First-principles data

At the MACE-MPA-0 (machine-learned potential) level, a neutral native Tl interstitial in LiScTl₂F₆ in Fm3̄m (40-atom host supercell, chemical potentials taken from the elemental phases) shows a formation energy of 2.60 eV.
At the rVV10 level, a 2D form of LaH₂I in P3̄m1 (1 ML) (remark: doubtful: two programs disagree under rVV10) shows a hole mass (harmonic mean over directions) of 1.563 m_e.
According to r2SCAN+D3(BJ)-ATM, Zn on the Hg site in Sr₂HgO₂Br₂ in C2/m (1/4 substitution) has a theoretical widest gap near the Fermi level of 3.945 eV and a theoretical gap between filled and empty levels of 3.945 eV.
At the DFT-HSE06 level, Sr2AlNbO6 in Fm-3m shows a theoretical widest gap near the Fermi level of 4.514 eV and a theoretical gap between filled and empty levels of 4.514 eV.